{"compound": "rhombohedral ScBiAl2O6", "space_group": "#146", "system": "Sn on the Bi site (Sn_Bi), 1 of 4 replaced", "method": "PBEsol0", "remark": "doubtful", "calculated widest band gap in the vicinity of the Fermi level [eV]": 2.045}